Computed values

When Mo6TlTe8 (R-3) is calculated with vdW-DF-cx, the near-Fermi-level density of states (DOS, window half-width ≈ 0.4 eV) is 0.406 states/eV per atom.
When hexagonal La-Sn compound La5Sn3 (P6_3/mcm) (in the Th5Sn3 lattice) is calculated with GGA-PBEsol (remark: doubtful: the average over energy may be far from the value at the Fermi level itself, and can even change the other way), the near-Fermi-level density of states (DOS, window half-width ≈ 0.4 eV) is 1.202 states/eV per atom.
When orthorhombic Rh-Co-Cu-Ni compound RhCoCuNi (Pmm2) (Pmm2 configuration, 50% heteroatomic pairs) is calculated with GGA-PBE, the near-Fermi-level density of states (DOS, window half-width ≈ 0.4 eV) is 1.288 states/eV per atom, the electron spin polarization in an energy window around EF is -52.02 % and the maximum spin magnetic moment on a single atom is 1.897 μ_B.
We ran LDA on Cu2CoSnSe4 (Fmm2) (-1.5% uniaxial strain along [001]) and found that its near-Fermi-level density of states (DOS, window half-width ≈ 0.4 eV) is 0.549 states/eV per atom and its maximum spin magnetic moment on a single atom is 1.710 μ_B.
When Ta2SbAsS10 (Pm) (at 10 GPa) is calculated with GGA-PBEsol, the near-Fermi-level density of states (DOS, window half-width ≈ 0.4 eV) is 0.278 states/eV per atom.
When hexagonal Nb4Al3C6 (niobium aluminum carbide) (P6_3/mmc) (in the Zr4Al3C6 lattice) is calculated with GGA-PBE, the near-Fermi-level density of states (DOS, window half-width ≈ 0.4 eV) is 0.247 states/eV per atom.
We ran GGA-PBE on hexagonal Sc-Fe-Mn-Sn compound ScFe3Mn3Sn6 (P6mm) (+1.5% biaxial strain in (0001), no Poisson relaxation) (remark: doubtful: the average over energy may be far from the value at the Fermi level itself, and can even change the other way) and found that its near-Fermi-level density of states (DOS, window half-width ≈ 0.4 eV) is 0.709 states/eV per atom.
We ran r²SCAN on rhombohedral Rh5PtB6 (rhodium platinum boride) (R32) (+1% (0001) biaxial strain) and found that its near-Fermi-level density of states (DOS, window half-width ≈ 0.4 eV) is 0.221 states/eV per atom.
We ran PW91 on hexagonal Li-Cu-In compound LiCu3In2 (P6_3/mmc) and found that its near-Fermi-level density of states (DOS, window half-width ≈ 0.4 eV) is 0.373 states/eV per atom.
We ran GGA-PBEsol on monoclinic HfTi7Si8 (hafnium titanium silicide) (Pm) and found that its near-Fermi-level density of states (DOS, window half-width ≈ 0.4 eV) is 0.398 states/eV per atom.
When tetragonal Ta2Nb2CuAgAl10 (I4/mmm) (+1% (001) biaxial strain) is calculated with PW91 (remark: doubtful: the average over energy may be far from the value at the Fermi level itself, and can even change the other way), the near-Fermi-level density of states (DOS, window half-width ≈ 0.4 eV) is 0.582 states/eV per atom.
We ran rVV10 on orthorhombic Co4GeSi (Pmc2_1) (treated as non-magnetic) and found that its near-Fermi-level density of states (DOS, window half-width ≈ 0.4 eV) is 1.060 states/eV per atom.
We ran optB88-vdW on tetragonal CaPdCoSb2 (calcium palladium cobalt antimonide) (P-4m2) and found that its near-Fermi-level density of states (DOS, window half-width ≈ 0.4 eV) is 0.762 states/eV per atom and its maximum spin magnetic moment on a single atom is 0.948 μ_B.
We ran SCAN on hexagonal Zr4Al3C6 (zirconium aluminum carbide) (P6_3/mmc) and found that its near-Fermi-level density of states (DOS, window half-width ≈ 0.4 eV) is 0.086 states/eV per atom.
We ran rev-vdW-DF2 on orthorhombic Ni-Mn compound NiMn (Amm2) and found that its near-Fermi-level density of states (DOS, window half-width ≈ 0.4 eV) is 1.291 states/eV per atom and its maximum spin magnetic moment on a single atom is 2.158 μ_B.
When monoclinic Ge5Si6C5 (Cm) (pressure: 4 GPa) is calculated with LDA, the near-Fermi-level density of states (DOS, window half-width ≈ 0.4 eV) is 0.138 states/eV per atom.
When alpha-titanium aluminum carbide 312 is calculated with rSCAN, the near-Fermi-level density of states (DOS, window half-width ≈ 0.4 eV) is 0.300 states/eV per atom.
We ran AM05 on orthorhombic Au-Cu-In compound AuCu9In2 (Cmmm) (pressure: 6 GPa) and found that its near-Fermi-level density of states (DOS, window half-width ≈ 0.4 eV) is 0.308 states/eV per atom.
When trigonal Zn6As3BrCl2 (P31m) (in the Zn6P3BrCl2 lattice) is calculated with PBE+D3(BJ), the near-Fermi-level density of states (DOS, window half-width ≈ 0.4 eV) is 0.102 states/eV per atom.
Experimentally, FeTe (P4/nmm) has an ordered moment of 2 μB (for Fe, approximate value, slight excess Fe, neutron diffraction). We ran rev-vdW-DF2 on FeTe (Cmme) and found that its near-Fermi-level density of states (DOS, window half-width ≈ 0.4 eV) is 0.830 states/eV per atom and its maximum spin magnetic moment on a single atom is 1.785 μ_B.
When monoclinic Nb2TiVS8 (niobium titanium vanadium sulfide) (Cm) is calculated with r²SCAN, the near-Fermi-level density of states (DOS, window half-width ≈ 0.4 eV) is 0.368 states/eV per atom, the electron spin polarization in an energy window around EF is 34.32 % and the maximum spin magnetic moment on a single atom is 1.552 μ_B.
We ran GGA-PBEsol on spinel CuV2S4 (pressure: 4.5 GPa) and found that its near-Fermi-level density of states (DOS, window half-width ≈ 0.4 eV) is 0.758 states/eV per atom and its maximum spin magnetic moment on a single atom is 0.000 μ_B.
When tetragonal TaVO4 (tantalum vanadium oxide) (P-42_1m) (FM state) is calculated with GGA-PBE, the near-Fermi-level density of states (DOS, window half-width ≈ 0.4 eV) is 0.324 states/eV per atom, the electron spin polarization in an energy window around EF is 96.48 % and the maximum spin magnetic moment on a single atom is 1.696 μ_B.
When monoclinic Mg-Tl-Pb compound Mg10TlPb (C2) is calculated with LDA, the near-Fermi-level density of states (DOS, window half-width ≈ 0.4 eV) is 0.417 states/eV per atom.